Simulation summary

According to DFT-r2SCAN, Ni1 P4 Si3 in No. 215 has a high-frequency dielectric constant of 16.87. According to DFT-r2SCAN, Lu1 Te1 in No. 187 has a net magnetization of 0.40 μ_B/atom. At the time-dependent LDA level, Br1 Li5 S2 in No. 156 shows an energy loss at the strongest EEL peak by time-dependent density functional theory of 16.7 eV. At the r²SCAN+rVV10 level, S6 Sn2 Zr1 in No. 12 shows a V/N of 23.1 Å^3/atom. At the r²SCAN+D4 level, CuHgSeBr in Pmma shows a computed smallest direct gap of 0.88 eV. At the PBEsol, for the best-conducting or the mean polarisation level, Ba1 Hg2 Sn2 in No. 139 (wavelength: 800, thickness: 10) (remark: above a zero of ε1 at 1.53 eV that is too damped to count) shows an energy ħω_pl of the lowest plasma resonance (highest-conductivity or mean polarisation) of 9.50 eV. At the r²SCAN+rVV10 level, N3 V1 Zn2 in No. 36 shows a V/N of 11.4 Å^3/atom. At the the Bethe-Salpeter equation (on r²SCAN's bands) level, Cl3 Sc1 in No. 148 shows a S1 exciton binding energy (BSE) of 1.520 eV, an energy offset ΔE of the lowest optically bright exciton from the lowest singlet state of 146 meV, an energy difference ΔE between the first non-dark singlet state and the lowest singlet state of 16 meV, a first bright exciton's total oscillator strength of 2.66 per nm³, an oscillator strength of the first bright exciton along its strongest polarization direction of 4.0 per nm³ and an energy of the lowest singlet exciton relative to the lowest triplet of 54.1 meV. At the DD-RSH-CAM with spin-orbit coupling level, Au1 Cs1 F3 in No. 139 shows a computed Eg^dir − Eg (DD-RSH-CAM) of 0.02 eV. According to DFT-HSE06, Cl3 N1 in No. 173 has a computed electronic band gap of 3.68 eV. At the DFT-r2SCAN level, Na3RhSi in P4/mmm shows a heat of formation of -0.36 eV per atom. According to r²SCAN+rVV10, Li1 Sc1 Te2 in No. 156 (remark: without LO-TO splitting) has an ω_max(Γ) of 349 cm^-1.